{"formula": "NaAlH4", "sg": "I41/a", "case": "(101) surface, 13.5 Å film", "xc": "HISS", "remark": "doubtful: it includes the strain energy of another functional's geometry", "surface formation energy [J m-2]": 0.22}
{"formula": "Ga6Al3As5TeSb3", "sg": "Cm", "case": "close pair", "xc": "LDA", "calculated gap between the highest occupied and lowest unoccupied levels [eV]": 0.000}
{"formula": "trigonal Ga3N2P(11-20) surface", "sg": "P3m1, No. 156", "case": "film 8.5 angstroms in thickness", "xc": "HSE12", "calculated minimum vertical band gap [eV]": 1.554}
{"formula": "cubic V-Mn-Co compound VMn2Co", "sg": "Fm-3m, No. 225", "xc": "MS-PBEl", "remark": "doubtful: it includes the strain energy of another functional's geometry", "enthalpy of formation [eV/atom]": -0.22}
{"formula": "rhombohedral Ca-Mg-Au-In compound CaMgAu4In2(11-20) surface", "sg": "R-3m, No. 166", "case": "film 11.9 angstroms in thickness", "xc": "r2SCAN", "vacuum work function [eV]": 4.05}
{"formula": "In2Te5", "sg": "Cmc21", "xc": "r2SCAN", "calculated bandgap [eV]": 1.04}
{"formula": "Ru2Ni3Al3Si2", "sg": "Amm2", "xc": "MACE-MPA-0 (machine-learned potential)", "enthalpy of formation [eV/atom]": -0.63}
{"formula": "monoclinic SbSe2", "sg": "C2/m, No. 12", "case": "isolated sheet, thickness 1 layer", "xc": "HSE06+D3", "calculated minimum vertical band gap [eV]": 2.314}
{"formula": "CaTiP2O8", "sg": "C2/m", "case": "Si substituting for P, 1 in 6", "xc": "Hartree-Fock", "cell spin magnetic moment [Bohr magnetons]": 1, "maximum local spin moment [Bohr magnetons]": 0.810}
{"formula": "Ta4NbC5", "case": "(001) film, about 9 Å thick, with Hf for the outermost Ta", "xc": "HSE06", "calculated bandgap [eV]": 0.00}
{"formula": "CmAs", "case": "(001) film, about 12 Å thick", "xc": "TM", "vacuum work function [eV]": 3.83}
{"formula": "rhombohedral Co-Pt-Ni compound Co2PtNi2(10-11) surface", "sg": "R-3m, No. 166", "case": "film 6.7 angstroms in thickness", "xc": "PBEsol", "net spin moment [μB/atom]": 1.09}
{"formula": "monoclinic zinc molybdate(110) surface", "sg": "P2/c, No. 13", "case": "film 7.2 angstroms in thickness", "xc": "LDA", "electron affinity (EA) [eV]": 5.57}
{"formula": "AgHg2AlS4", "sg": "I-42m", "case": "(100) surface, 14.4 Å film", "xc": "r²SCAN+SOC", "remark": "doubtful: it includes the strain energy of another functional's geometry", "surface formation energy [J m-2]": 0.39}
{"formula": "trigonal Ni-Ag-Cu-In compound NiAgCu2In2(11-20) surface", "sg": "P3m1, No. 156", "case": "film 6.6 angstroms in thickness", "xc": "PET-OMat-S (machine-learned potential)", "remark": "doubtful: the cell's symmetry or starting geometry may have kept it from a lower structure", "surface formation energy [J m-2]": 0.86}
{"formula": "Ti2Nb2In", "case": "(010) film, about 11 Å thick (on the ordered crystal's own axes), with Ga for the outermost In", "xc": "HSE06", "net spin moment [μB/atom]": 0.29}
{"formula": "rhombohedral Au-Ag-In compound AuAg3In(11-20) surface", "sg": "R3m, No. 160", "case": "film 7.4 angstroms in thickness", "xc": "HSE06", "calculated bandgap [eV]": 0.00}
{"formula": "monoclinic Ag7Te3Se", "sg": "Cm, No. 8", "case": "neutral antisite Te on the Ag sublattice (site 2 of 5), 33-atom simulation cell", "xc": "PBEsol", "DOS near E_F (about ±0.4 eV) [states/eV per atom]": 0.352}
{"formula": "trigonal Pb2Bi2S5 (lead bismuth sulfide)", "sg": "P-3m1, No. 164", "case": "isolated sheet, N = 2 layers", "xc": "v2-sregTM", "electron affinity (EA) [eV]": 5.25}
{"formula": "trigonal WTaSSe3", "sg": "P-3m1, No. 164", "xc": "HSE06", "DOS near E_F (about ±0.4 eV) [states/eV per atom]": 0.274}
{"formula": "Au5Ag", "case": "(10-10) film, about 9 Å thick ({11-20} on the underlying hexagonal axes)", "xc": "optPBE-vdW", "vacuum work function [eV]": 5.24}
{"formula": "α-strontium metasilicate", "sg": "C2/c, No. 15", "xc": "HISS", "calculated largest E_g near the Fermi energy [eV]": 7.364, "calculated gap between the highest occupied and lowest unoccupied levels [eV]": 7.364}
{"formula": "tetragonal Mn2RuZnN (manganese ruthenium zinc nitride)", "sg": "P4/mmm, No. 123", "case": "neutral missing N atom, 40-atom simulation cell", "xc": "r2SCAN", "mean radial displacement of the defect's first coordination shell (positive outward) [Å]": -0.084, "maximum atomic displacement in the host lattice [Å]": 0.145}
{"formula": "Ta7PbW8", "sg": "C2/m", "case": "far pair", "xc": "HSE06", "remark": "doubtful: it includes the strain energy of another functional's geometry", "E_int of the pair (< 0 for attraction) [eV]": -0.156}